Computed values

When the 12 Ga atoms in In-Ga-Zn oxide (amorphous, 4:1:1 metal atomic ratio) (pristine, quenched model 2) is calculated with r2SCAN (remark: not checked against measurements; a learned potential made the glass), the standard deviation over atoms of the initial-state Ga 1s shift is 0.21 eV, the lowest initial-state Ga 1s binding-energy shift (relative to their mean) is -0.30 eV and the highest initial-state Ga 1s binding-energy shift (relative to their mean) is 0.36 eV.
We ran r2SCAN on the 24 Ga atoms in amorphous InGaZnO4 (cooled at 270 K/ps) (defect-free, quenched sample 8) (remark: not checked against measurements; a learned potential made the glass) and found that its standard deviation over atoms of the initial-state Ga 1s shift is 0.30 eV, its lowest initial-state Ga 1s binding-energy shift (relative to their mean) is -0.52 eV and its highest initial-state Ga 1s binding-energy shift (relative to their mean) is 0.68 eV.
We ran r2SCAN on the 18 Ga atoms in In-Ga-Zn oxide (amorphous, 2:1:1 metal atomic ratio) (pristine, quenched model 6) (remark: not checked against measurements; a learned potential made the glass) and found that its standard deviation over atoms of the initial-state Ga 1s shift is 0.19 eV, its lowest initial-state Ga 1s binding-energy shift (relative to their mean) is -0.39 eV and its highest initial-state Ga 1s binding-energy shift (relative to their mean) is 0.33 eV.
We ran r2SCAN on the 48 Ga atoms in In-Ga-Zn oxide (amorphous, 1:4:1 metal atomic ratio) (pristine, quenched model 1) (remark: not checked against measurements; a learned potential made the glass) and found that its standard deviation over atoms of the initial-state Ga 1s shift is 0.27 eV, its lowest initial-state Ga 1s binding-energy shift (relative to their mean) is -0.52 eV and its highest initial-state Ga 1s binding-energy shift (relative to their mean) is 0.70 eV.
When the 16 Ga atoms in In-Ga-Zn oxide (amorphous, 4:2:3 metal atomic ratio) (pristine, quenched model 3) is calculated with r2SCAN (remark: not checked against measurements; a learned potential made the glass), the standard deviation over atoms of the initial-state Ga 1s shift is 0.26 eV, the lowest initial-state Ga 1s binding-energy shift (relative to their mean) is -0.55 eV and the highest initial-state Ga 1s binding-energy shift (relative to their mean) is 0.44 eV.
When the 36 Ga atoms in In-Ga-Zn oxide (amorphous, 1:2:1 metal atomic ratio) (pristine, quenched model 4) is calculated with r2SCAN (remark: not checked against measurements; a learned potential made the glass), the standard deviation over atoms of the initial-state Ga 1s shift is 0.25 eV, the lowest initial-state Ga 1s binding-energy shift (relative to their mean) is -0.56 eV and the highest initial-state Ga 1s binding-energy shift (relative to their mean) is 0.48 eV.
When the 6 Ga atoms in In-Ga-Zn oxide (amorphous, 5:1:6 metal atomic ratio) (pristine, quenched model 2) is calculated with r2SCAN (remark: not checked against measurements; a learned potential made the glass), the standard deviation over atoms of the initial-state Ga 1s shift is 0.16 eV, the lowest initial-state Ga 1s binding-energy shift (relative to their mean) is -0.17 eV and the highest initial-state Ga 1s binding-energy shift (relative to their mean) is 0.29 eV.
When the 14 Ga atoms in In-Ga-Zn oxide (amorphous, 3:1:1 metal atomic ratio) (pristine, quenched model 4) is calculated with r2SCAN (remark: not checked against measurements; a learned potential made the glass), the standard deviation over atoms of the initial-state Ga 1s shift is 0.28 eV, the lowest initial-state Ga 1s binding-energy shift (relative to their mean) is -0.62 eV and the highest initial-state Ga 1s binding-energy shift (relative to their mean) is 0.52 eV.
We ran r2SCAN on the 48 Ga atoms in amorphous InGaO_x (In/Ga = 1/2) (pristine, quenched model 1) (remark: not checked against measurements; a learned potential made the glass) and found that its standard deviation over atoms of the initial-state Ga 1s shift is 0.23 eV, its lowest initial-state Ga 1s binding-energy shift (relative to their mean) is -0.67 eV and its highest initial-state Ga 1s binding-energy shift (relative to their mean) is 0.44 eV.
When the 8 Ga atoms in In-Ga-Zn oxide (amorphous, 5:1:3 metal atomic ratio) (pristine, quenched model 3) is calculated with r2SCAN (remark: not checked against measurements; a learned potential made the glass), the standard deviation over atoms of the initial-state Ga 1s shift is 0.22 eV, the lowest initial-state Ga 1s binding-energy shift (relative to their mean) is -0.43 eV and the highest initial-state Ga 1s binding-energy shift (relative to their mean) is 0.24 eV.
We ran r2SCAN on the 12 Ga atoms in In-Ga-Zn oxide (amorphous, 1:1:4 metal atomic ratio) (pristine, quenched model 2) (remark: not checked against measurements; a learned potential made the glass) and found that its standard deviation over atoms of the initial-state Ga 1s shift is 0.26 eV, its lowest initial-state Ga 1s binding-energy shift (relative to their mean) is -0.32 eV and its highest initial-state Ga 1s binding-energy shift (relative to their mean) is 0.52 eV.
When the 6 Ga atoms in amorphous In-Ga-Zn oxide (In:Ga:Zn = 10:1:1) (defect-free, quenched sample 3) is calculated with r2SCAN (remark: not checked against measurements; a learned potential made the glass), the standard deviation over atoms of the initial-state Ga 1s shift is 0.13 eV, the lowest initial-state Ga 1s binding-energy shift (relative to their mean) is -0.13 eV and the highest initial-state Ga 1s binding-energy shift (relative to their mean) is 0.24 eV.
When the 60 Ga atoms in amorphous GaZnO_x (Ga/Zn = 5/1) (pristine, quenched model 2) is calculated with r2SCAN (remark: not checked against measurements; a learned potential made the glass), the standard deviation over atoms of the initial-state Ga 1s shift is 0.30 eV, the lowest initial-state Ga 1s binding-energy shift (relative to their mean) is -0.95 eV and the highest initial-state Ga 1s binding-energy shift (relative to their mean) is 0.54 eV.